DFT results

[PBEsol+DMFT] Nb2AuC in P6_3/mmc, #194: largest persistent d-electron local moment in the paramagnet = 0.075 μB, maximum short-time (τ = 0) d-shell moment = 1.695 μB, m*/m_band = 1.073
[DFT-PBEsol] Hf4FeIr3 in I4/mmm, #139 (remark: doubtful): Hill-averaged Poisson ratio = 0.435, polycrystalline longitudinal sound velocity = 3.620 km s⁻¹, polycrystalline transverse sound velocity = 1.225 km s⁻¹, Debye temperature (elastic) = 162.2 K